According to r2SCAN+rVV10 with HSE06 band edges, a TaIr3(110) (Pm-3m) contact to LaAlO3(10-14) (R-3c) (remark: this method failed a lab check: a barrier's change between two metals on one substrate) has an n-type barrier height of 1.58 eV and a p-type barrier height of 3.67 eV.